At the r²SCAN+rVV10 level, Cs2HgTeBr6 in Fm-3m, #225 shows an absorption of a small sphere in water (400 to 700 nm) of 35 μm²/μm³ and an absorption of a small sphere in water (700 to 1350 nm) of 9.1 μm²/μm³.
According to r2SCAN, Sc4CuZnAl2 in R-3m, #166 has an absorption of a small sphere in water (400 to 700 nm) of 17 μm²/μm³ and an absorption of a small sphere in water (700 to 1350 nm) of 4.6 μm²/μm³.